Calculated properties

1. Al(CH₃) overlayer on the Al-terminated (110) face of γ-TiAl, 1.37 nm² of surface per periodic cell: r2SCAN+rVV10//rev-vdW-DF2 (remark: not checked against measurements; the slab's lower magnetic state isn't used) average formation energy per adsorbed species at 0.7 per square nanometre, referred to solid aluminum and the gases CH₄ and H₂ -0.33 eV, average formation energy per adsorbed species at 4.4 per square nanometre, referred to solid aluminum and the gases CH₄ and H₂ -0.28 eV, average formation energy per adsorbed species at 5.8 per square nanometre, referred to solid aluminum and the gases CH₄ and H₂ -0.10 eV, average formation energy per adsorbed species at 7.3 per square nanometre, referred to solid aluminum and the gases CH₄ and H₂ -0.01 eV, average formation energy per adsorbed species at 8.8 per square nanometre, referred to solid aluminum and the gases CH₄ and H₂ 0.10 eV, average formation energy per adsorbed species at 9.5 per square nanometre, referred to solid aluminum and the gases CH₄ and H₂ 0.21 eV
2. amorphous Pd₈₀Si₂₀ with one Pd atom replaced by Ru, mean value over the sites sampled: PBEsol on r2SCAN geometries (remark: not checked against measurements; a learned potential made the glass) energy of substitution with Ru and Pd chemical potentials taken from the bulk elements 1.25 eV
3. initially bare Cu(110), after adsorbing 11.2 Cl per nm², reaction Cl(g) → Cl(surface), 0.72 nm² cell: r2SCAN+rVV10 (remark: this method missed its lab check; a rebuilt layer, which a real surface needn't reach) coverage-averaged reaction energy, 0 → this coverage -3.30 eV
4. diamond (C), Fe interstitial, q = -2, defect density 1×10²⁰ cm⁻³, RTA at 300 K, without phonon-carrier scattering: PBEsol (partly with r2SCAN force constants) + T-matrix and Boltzmann transport (remark: the same calculation in r2SCAN missed its lab check on dopants that give free carriers; from a small supercell, whose images affect the defect strongly) frequency at which the cumulative κL reaches 50% of its total 3.7 THz, phonon mean free path at 50% cumulative thermal conductivity 2000 nm
5. Ru(EtCp)2 adsorbed on Al-terminated RuAl(100) precovered with 14.9 Al per nm², 1.61 nm² of surface per periodic cell: RPBE//rev-vdW-DF2 (remark: the same calculation in rev-vdW-DF2 missed its lab check on clean surfaces; the layer is metastable) adsorption energy ΔE_ads (exothermic negative) 0.40 eV, adsorption energy relative to that on the clean surface (positive = destabilized) 0.11 eV
6. gas-phase reaction MoO2Cl2(OMe2) → MoO2Cl2 + Me2O: PBE0-D3(BJ) (remark: this method missed its lab check) bond strength as the dissociation enthalpy at T = 298 K 38.8 kJ/mol, entropy change of the reaction at 298 K and 1 bar 152 J/(mol K)
7. the gas-phase ligand exchange Pt(CH3)3Cp + AlH3 → PtH(CH3)3 + AlH2Cp: r2SCAN-D4//ωB97X-D3(BJ) (remark: not checked against measurements; one step's saddle wasn't found in DFT) enthalpy of the singlet transition state for step 1 of 2 relative to the separated reactants at 298 K -8.0 kJ/mol
8. wurtzite ZnO with 4.17% Na on the cation sublattice compensated by V_O on 2.08% of O sites, unstressed, disorder represented by a single Zn₄₆Na₂O₄₇ quasirandom cell: HSE06 (remark: not checked against measurements) open-circuit LA velocity along c, vL^D 6.22 km/s
9. Pd2Zn (space group Pnma), r2SCAN structure, axes b < a < c: r2SCAN+SOC specific Sharvin conductance, (111) plane 0.427 ×10¹⁵ S/m²
10. gas-phase dissociation TiCl3(OtBu) → TiCl2(OtBu) + Cl: B2GP-PLYP-D3(BJ)//ωB97X-D3(BJ) (remark: not checked against measurements) ΔE_diss(0 K) 4.19 eV
11. non-crystalline HfO₂ with 6.7 surface OH groups per square nanometer, (tert-butyl)(dimethylamino)dimethylsilane adsorbed, cell footprint 1.19 nm²: r2SCAN+rVV10 (remark: one patch of a glass that a learned potential made) d_min(N_molecule–H_surface) 1.84 Å, total Bader charge of the adsorbed molecule 0.05 e
12. gas-phase reaction Rh(cod)Cp → Rh(cod) + Cp, cod: 1,5-cyclooctadiene: r2SCAN+rVV10//PBE0-D3(BJ) (remark: not checked against measurements) molar reaction enthalpy at 298 K 389.1 kJ/mol
13. CO on oxygen-covered, Al-terminated θ-CuAl₂(001) (O coverage 10.9 nm⁻²), 1.46 nm² of surface per periodic cell: rev-vdW-DF2 (remark: the surface itself rearranges; the layer rearranges into a higher form than its reference, and a lower one may exist; an adsorbed state may be short-lived; the layer has a lower arrangement that the search missed; may include a further rebuilding of the surface) nearest-neighbour C_ads–Al_surf distance 1.97 Å, nearest-neighbour C_ads–Cu_surf distance 2.18 Å, nearest-neighbour O_ads–Al_surf distance 1.78 Å, C–O bond distance in the adsorbate 1.38 Å
14. low-density amorphous InGaZnO₄ (5.24 g/cm³), O atom (bonded to 1 In and 2 Ga at 1.84 to 2.30 Å), pristine, quenched model 8: HSE06 on r2SCAN geometries (remark: such values missed their lab check; a learned potential made the glass) ¹⁷O quadrupolar coupling constant C_Q 5.36 MHz
15. hydroxylated α-Al₂O₃(0001) (15.3 bridging OH/nm²), Si atom (bonded to 3 Cl and Si, and to O of the surface) of intact adsorbed Si2Cl6, areal coverage of 0.73 per square nanometer: r2SCAN on r2SCAN+rVV10 geometries (remark: partly dissociated, with a bond stretched by over 18%; a bond of the surface opens) ground-state Bader charge of Si 2.37 e, Bader charge of Si with the core hole (hole charge included) 1.52 e, extra electrons in the adsorbate's Bader volumes with the core hole relative to the ground state (overestimate of charge transfer) 0.29
16. a free-standing (011) film of 8 cation layers cut from monoclinic (P21/c) ZrO2, 1×2 cell, bare: r2SCAN+rVV10 (remark: not checked against measurements) cation layer 1 effective coordination number (layers numbered from the surface, mean of top and bottom) 5.2, cation layer 2 effective coordination number (layers numbered from the surface, mean of top and bottom) 6.4, cation layer 3 effective coordination number (layers numbered from the surface, mean of top and bottom) 6.8, cation layer 4 effective coordination number (layers numbered from the surface, mean of top and bottom) 6.8
17. Ti-substituted Rh(100) (one host atom replaced in the top layer): BEEF-vdW on rescaled rev-vdW-DF2 geometries (remark: the same calculation in rev-vdW-DF2 missed its lab check on pure metals) substitutional energy of Ti at the Rh site (μ_Ti and μ_Rh from the pure solids) -1.92 eV, ΔE_seg (this site minus the equivalent site at 3.7 Å depth) 0.27 eV
18. amorphous Si3N4 with 4.3 NH2 and 4.3 NH per nm², reaction Ru(tmm)(CO)3 → Ru(tmm)(CO)2* + CO (Ru(tmm)(CO)3 = tricarbonyl(trimethylenemethane)ruthenium) at a full inhibitor layer of butanal (bound by butanal → C4H8O*; 0.9 per nm²), 1.16 nm² cell: ωB97M-V//r2SCAN+rVV10 (remark: not checked against measurements; an unconfirmed saddle; its edge-sharing tetrahedra may be unusually reactive; one patch of a glass that a learned potential made; the slab has a lower form) apparent barrier (transition state vs. separated reactants) 0.84 eV, activation barrier from the adsorbed state 1.67 eV, shift of the transition-state energy by the inhibitor, inhibited less uninhibited surface, each at its best site -0.01 eV
19. surface reaction CH₃C(CH₂)CH₃(a) → CH₃C(CH₂)CH₂(a) + H(a) on the N termination of ε-TaN(101̄1): rev-vdW-DF2 (remark: not checked against measurements) reaction energy relative to isolated adsorbed species, without coadsorbate interactions -0.63 eV
20. rutile GeO2 (space group P42/mnm), Ga on Ge's site next to a vacancy of O, charge +1, atom: O with 2 Ge at 1.79 to 1.99 Å and 1 Ga at 1.88 Å, 1.9 Å from the defect: r2SCAN ground-state Bader charge of O -1.27 e, O Bader charge variation ΔQ with respect to the perfect lattice 0.02 e
21. Ti(0001) whose terrace holds 0.8 F atoms per nm², etch step *TiF + *F → TiF2(g) (the Ti is an adatom, and takes F from the terrace), simulation cell with a 1.19 nm² cross-section parallel to the surface: RPBE//r2SCAN+rVV10 (remark: not checked against measurements; a higher saddle may lie on the way; its electronic state is in doubt; r2SCAN+rVV10's magnetism here may be an artefact; the open-shell product is less sure) effective barrier including desorption, defined as the largest rise from any state to a later state 3.27 eV
22. polar orthorhombic (Pca21) Hf₀.₅Zr₀.₅O₂ with Al on 3.12% of the cation sites and F on 1.56% of the anion sites, stress-free, single Zr₁₆Hf₁₅AlO₆₃F special quasirandom structure, collective polarization reversal through the Pbcm intermediate with oxygen crossing the cation planes: LDA (remark: not checked against measurements) ΔEsw (switching barrier) 139.2 meV per formula unit, energy offset of the reversed-polarization state from the starting state, without dopant migration 0.9 meV per formula unit, spontaneous polarization Ps (half the switched charge along c) 68.5 μC/cm²
23. the reaction Zn(hfac)* → Zn* + hfac* on Ir(111), hfac: hexafluoroacetylacetonate: harmonic transition-state theory on optB88-vdW//rev-vdW-DF2 (remark: the same calculation in rev-vdW-DF2 missed its lab check on barriers) lg(k_fwd/s⁻¹) at 200 °C 6.8, lg(k_fwd/s⁻¹) at 300 °C 7.7, lg(k_fwd/s⁻¹) at 400 °C 8.4, lg(k_rev/s⁻¹) at 300 °C, site-normalised, unit coverages 11.5
24. wurtzite BeO (space group P63mc), interstitial B, in the growth that favours it most, with chemical potentials relative to the elements of 0 eV for B: r2SCAN with HSE06 band edges (remark: a lower state may be missing; not checked against measurements) defect formation energy at the valence band maximum (q = +2) -1.01 eV, defect formation energy at the valence band maximum (q = +1) 3.52 eV, defect formation energy at the valence band maximum (q = 0) 8.99 eV, defect formation energy at the valence band maximum (q = -1) 15.84 eV, defect formation energy at the valence band maximum (q = -2) 23.39 eV, defect formation energy E^f for a mid-gap Fermi level 8.30 eV